compound  space group  system  theory  result
SrIn2O4  Pnma  -  AMSET without the carriers' screening of phonons (r²SCAN's bands fitted to HSE06's, with spin-orbit coupling)  AMSET electron drift mobility at T = 900 K 17 cm2/V·s; (S²σ)_max (n-type, T = 900 K, AMSET) 2.5 μW/(cm K²); AMSET-predicted Seebeck coefficient α at 900 K for 10¹⁹ cm⁻³ electron doping -261 uV/K; peak n-type ZT at 900 K with an assumed lattice thermal conductivity 0.18; AMSET-calculated n-type mobility at 900 K along the axis with the second-highest mobility 17 cm2/V·s; Fröhlich scattering rate for electrons in the pristine material at 900 K 350.7 per ps
ordered Mg$_{0.8}$Cd$_{0.2}$Se  Cmc2$_{1}$  temperature: 900, bands: hse06, carriers: electrons, doping: 19  AMSET without the carriers' screening of phonons (r²SCAN's bands fitted to HSE06's, with spin-orbit coupling)  AMSET electron drift mobility at T = 900 K 34 cm2/V·s; AMSET-calculated n-type mobility at 900 K along the axis with the second-highest mobility 34 cm2/V·s; polar optical phonon (POP) fraction of intrinsic electron scattering at 900 K 96 %; Fröhlich scattering rate for electrons in the pristine material at 900 K 212.8 per ps; AMSET-calculated mobility at 900 K for an electron concentration of 10¹⁹ cm⁻³ 30 cm2/V·s; AMSET n-type conductivity at 900 K for n = 10¹⁹ cm⁻³ 48 S/cm
ordered ZnTe$_{0.25}$Se$_{0.75}$  R3m  -  AMSET without the carriers' screening of phonons (r²SCAN's bands fitted to HSE06's, with spin-orbit coupling)  AMSET electron drift mobility at T = 900 K 97 cm2/V·s; AMSET-predicted Seebeck coefficient α at 900 K for 10¹⁹ cm⁻³ electron doping -202 uV/K; AMSET-calculated n-type mobility at 900 K along the axis with the second-highest mobility 100 cm2/V·s; Fröhlich scattering rate for electrons in the pristine material at 900 K 104.8 per ps; polar optical phonon (POP) fraction of intrinsic electron scattering at 900 K 95 %; AMSET peak σS² along the most favourable axis divided by σS² along the least favourable axis at equal n-type doping and 900 K 1.1
alpha-V$_{2}$Zn$_{3}$O$_{8}$  -  -  AMSET without the carriers' screening of phonons (r²SCAN's bands fitted to HSE06's, with spin-orbit coupling)  AMSET electron drift mobility at T = 900 K 0.0 cm2/V·s; (S²σ)_max (n-type, T = 900 K, AMSET) 1.4 μW/(cm K²); AMSET-predicted Seebeck coefficient α at 900 K for 10¹⁹ cm⁻³ electron doping -613 uV/K; peak n-type ZT at 900 K with an assumed lattice thermal conductivity 0.13; AMSET-calculated n-type mobility at 900 K along the axis with the second-highest mobility 0.0 cm2/V·s; Fröhlich scattering rate for electrons in the pristine material at 900 K 955.4 per ps
Mg$_{2}$BaO$_{3}$  Immm  temperature: 900, carriers: electrons, doping: 19  AMSET, without screening, in r²SCAN with spin-orbit coupling  AMSET electron drift mobility at T = 900 K 4 cm2/V·s; AMSET-predicted Seebeck coefficient α at 900 K for 10¹⁹ cm⁻³ electron doping -370 uV/K; (S²σ)_max (n-type, T = 900 K, AMSET) 2.6 μW/(cm K²)
V$_{2}$SrO$_{6}$  Pbcn  -  AMSET without the carriers' screening of phonons (r²SCAN's bands fitted to HSE06's, with spin-orbit coupling)  AMSET electron drift mobility at T = 900 K 0.0 cm2/V·s; (S²σ)_max (n-type, T = 900 K, AMSET) 1.7 μW/(cm K²); AMSET-predicted Seebeck coefficient α at 900 K for 10¹⁹ cm⁻³ electron doping -584 uV/K; peak n-type ZT at 900 K with an assumed lattice thermal conductivity 0.14; AMSET-calculated n-type mobility at 900 K along the axis with the second-highest mobility 0.0 cm2/V·s; Fröhlich scattering rate for electrons in the pristine material at 900 K 1199.2 per ps
ordered Cd$_{0.2}$Zn$_{0.8}$Se  I$\bar{4}$  temperature: 900, bands: hse06, carriers: electrons, doping: 19  AMSET without the carriers' screening of phonons (r²SCAN's bands fitted to HSE06's, with spin-orbit coupling)  AMSET electron drift mobility at T = 900 K 90 cm2/V·s; AMSET-calculated n-type mobility at 900 K along the axis with the second-highest mobility 90 cm2/V·s; polar optical phonon (POP) fraction of intrinsic electron scattering at 900 K 96 %; Fröhlich scattering rate for electrons in the pristine material at 900 K 121.0 per ps; AMSET-calculated mobility at 900 K for an electron concentration of 10¹⁹ cm⁻³ 75 cm2/V·s; AMSET n-type conductivity at 900 K for n = 10¹⁹ cm⁻³ 120 S/cm
Ga$_{4}$Sr$_{3}$O$_{9}$  P$\bar{1}$  -  AMSET without the carriers' screening of phonons (r²SCAN's bands fitted to HSE06's, with spin-orbit coupling)  AMSET electron drift mobility at T = 900 K 6 cm2/V·s; (S²σ)_max (n-type, T = 900 K, AMSET) 2.0 μW/(cm K²); AMSET-predicted Seebeck coefficient α at 900 K for 10¹⁹ cm⁻³ electron doping -314 uV/K; peak n-type ZT at 900 K with an assumed lattice thermal conductivity 0.15; AMSET-calculated n-type mobility at 900 K along the axis with the second-highest mobility 6 cm2/V·s; Fröhlich scattering rate for electrons in the pristine material at 900 K 657.6 per ps